First-principles data

Task: estimate the r²SCAN result for the Sn_Hf–Liᵢ center in baddeleyite-type hafnium oxide (charge state +1) (remark: such values missed their lab check).
Answer: initial-state ΔEB(O 1s), defective minus perfect crystal, for a single atom 2.9 Å from the defect centre (lower signed value of 2 site types there) 0.38 eV, initial-state O 1s core-level shift (CLS, binding-energy scale) from pristine bulk for one atom in the shell 2.9 Å from the defect center, higher in value of the shell's 2 site classes 0.50 eV, ΔEB(O 1s) w.r.t. perfect bulk (initial-state approx., 1 atom, 3.1 Å from defect center) 0.45 eV and ΔEB(O 1s) w.r.t. perfect bulk (initial-state approx., 1 atom, 3.6 Å from defect center) 0.18 eV

Q: What does r²SCAN give for the Ga_Zr–Ga_Zr center in monoclinic zirconia (charge state 0) (remark: such values missed their lab check)?
A: The initial-state ΔEB(O 1s), defective minus perfect crystal, for a single atom 3.1 Å from the defect centre (lower signed value of 2 site types there) is -0.55 eV, the initial-state O 1s core-level shift (CLS, binding-energy scale) from pristine bulk for one atom in the shell 3.1 Å from the defect center, higher in value of the shell's 2 site classes is -0.48 eV, the initial-state ΔEB(O 1s), defective minus perfect crystal, for a single atom 3.2 Å from the defect centre (lower signed value of 2 site types there) is -0.31 eV, the initial-state O 1s core-level shift (CLS, binding-energy scale) from pristine bulk for one atom in the shell 3.2 Å from the defect center, higher in value of the shell's 2 site classes is -0.02 eV, the ΔEB(O 1s) w.r.t. perfect bulk (initial-state approx., 1 atom, 3.8 Å from defect center) is 0.23 eV and the ΔEB(O 1s) w.r.t. perfect bulk (initial-state approx., 1 atom, 3.9 Å from defect center) is 0.19 eV.